First-principles data

| compound | space group | case | method | remark | result | experiment |
|---|---|---|---|---|---|---|
| Ba2 Bi1 O9 Pb2 Sc1 | Cmmm, No. 65 | - | hybrid DFT (HSE06) | - | calculated band gap 2.2 eV | - |
| C₆H₅BrN₂ | P1̄, No. 2 | - | LAK | - | calculated band gap 2.3 eV | - |
| Al4 Au4 Ni3 Pd1 Pt4 | I4mm, No. 107 | with the lattice vectors of Pt₄Ni₃PdAu₄Ga₄ | DFT (PBEsol) | - | density of states N(E) averaged over approximately E_F ± 0.4 eV 0.362 states/eV per atom | - |
| C2 N1 O1 Zr4 | R3̄m, No. 166 | - | SevenNet-l3i5 (machine-learned potential) | without LO-TO splitting | highest Γ-point phonon frequency 534 cm-1 | - |
| Cu3 Mn1 Ti4 | P4/mmm, No. 123 | - | DFT (r2SCAN) | - | volume per atom 14 Å3/atom | - |
| Al1 O3 Ti1 | Pnma, No. 62 | biaxially strained by +1.5% in the (001) plane | PBEsol+DMFT | - | long-time d-shell moment in the paramagnet (maximum over sites) 0.971 μB; largest unscreened (instantaneous) d-shell local moment 1.316 μB | - |
| Lu3 O14 Ta2 Y3 | C2, No. 5 | - | DFT (PBEsol) | - | harmonic average of the effective mass of holes over crystal directions 1.767 m₀ | - |
| Ni | Fm-3m | +0.5% biaxial strain in the (110) plane | OFR2 | - | total magnetic moment per atom 0.7 μB/atom | unstrained Ni (Fm-3m): saturation moment per atom = 0.62 μB (ground state) |
| Fe5Si | P4/mmm | - | PET-OMat-S (machine-learned potential) | - | E_f -0.2 eV per atom | - |
| H1 I1 | Pnma, No. 62 | - | SCAN | doubtful: it includes the strain energy of another functional's geometry | E_f -0.1 eV per atom | - |
| Br8 C10 | P2₁/c, No. 14 | - | DSH | - | calculated direct band gap 3.823 eV | - |
| Ni1 Ta3 | Pm3̄n, No. 223 | with the lattice vectors of Ta₃Ru | DFT (r2SCAN) | - | bulk modulus B 181 GPa | - |